Rh [Fm-3m, No. 225], In solute atom at the (111) surface, substitutional In in the topmost Rh layer at the base of a close-packed step (type B, triangular microfacet), In–In spacing 8.0 Å along the step, unreconstructed vicinal (332) with 12.3 Å terraces / PBEsol / vertical position with respect to the bulk-terminated step edge (positive upward): -1.96 Å / signed horizontal distance from the ideal, unrelaxed step edge (downhill positive): 0.90 Å / shortest indium-rhodium distance: 2.66 Å
Ru [P63/mmc, No. 194], atomic sulfur adsorbed on the (0001) surface, unreconstructed vicinal (01-19), alternating A and B steps, mean terrace width 10.5 Å, S at the A step (close-packed, square microfacet), one per 8.1 Å of step, bonded to 2 step-foot, 2 step-edge and 1 terrace Ru / PBEsol / vertical position with respect to the bulk-terminated step edge (positive upward): -0.24 Å / signed horizontal distance from the ideal, unrelaxed step edge (downhill positive): 1.93 Å / shortest sulfur-ruthenium distance: 2.36 Å